DFT results

| Compound | Symmetry | Method | Result |
|---|---|---|---|
| CsMgSb | P-6m2 | hybrid DFT (HSE06) | calculated minimum vertical gap between the valence and conduction bands 1.47 eV; calculated E$_{g}$ (with SOC) 1.21 eV |
| CeRb$_{2}$Br$_{6}$ | Fm$\bar{3}$m, #225 | hybrid DFT (HSE06) | calculated minimum vertical gap between the valence and conduction bands 2.64 eV |